DFT results

crystal & system & functional & remark & stable charge state q for any E$_F$ in the a-InGaZnO$_4$ gap [e] \\
\hline
an O vacancy with added Cl near the interface of amorphous SiO2 on amorphous InGaZnO4 (model 2) & 2.3 Å into the amorphous InGaZnO4 from interface 1 & HISS & one site in one model; shallow levels aren't counted & 1 \\